Calculated properties

HSE06 (partly with r2SCAN force constants) + T-matrix and Boltzmann transport gives interstitial Ni in rutile SnO2 (space group P42/mnm) (charge +2, 2 unpaired electrons, no free-carrier scattering, 1e20 defects/cm³, 300 K, relaxation-time approximation) (remark: the same calculation in r2SCAN missed its lab check on dopants that give free carriers; the defect's scattering is probably a little low; leaves out scattering by the defect's spin or reorientation) a phonon frequency (below which 50% of the heat is carried) of 2.4 THz and a phonon mean free path (below which 50% of the heat is carried) of 92 nm.

r2SCAN predicts that nitrogen trapped by the titanium vacancy in TiB2 (space group No. 191) (N coordinated by 2 B) has a vibrational energy ħω of N in the fixed host (lowest of three modes) of 38 meV, a vibrational energy ħω of N in the fixed host (middle of three modes) of 51 meV and a vibrational energy ħω of N in the fixed host (highest of three modes) of 97 meV.

r2SCAN on HSE06 geometries gives C on N's site next to C on N's site in BN (space group F-43m) (charge +1, spin 1/2, about C2v symmetry) a net spin on all the B atoms of 0.09 electrons, a net spin on all the C atoms of 0.26 electrons and a net spin on all the N atoms of 0.66 electrons.

ωB97M-V/C-PCM//B3LYP-D4 with no outer waters and a literature proton hydration energy predicts that the aqueous-phase deprotonation step [Mg(C3H2O4)(H2O)4] → [Mg(C3H2O4)(OH)(H2O)3]⁻ + H⁺ (ligand, in any protonation state: malonate) (remark: the same calculation in ωB97M-V/SMD missed its lab check) has a pKa at 25 °C of 14.3.